Computed values

According to r²SCAN, Cu6In (R-3) (remark: metallic, and in good metals electrons carry most of the heat) has a bulk-to-shear modulus ratio of 4.80, a longitudinal speed of sound of 4.35 km s⁻¹, a shear wave velocity of 1.76 km s⁻¹, an average sound velocity of 1.99 km s⁻¹, a Debye temperature TD of 252 K and a κph,min of 0.79 W/(m·K).
According to r²SCAN, copper iron diselenide (P4̄2m) has a bulk-to-shear modulus ratio of 1.91, a longitudinal speed of sound of 3.52 km s⁻¹, a shear wave velocity of 1.96 km s⁻¹, an average sound velocity of 2.18 km s⁻¹, a Debye temperature TD of 236 K and a κph,min of 0.55 W/(m·K).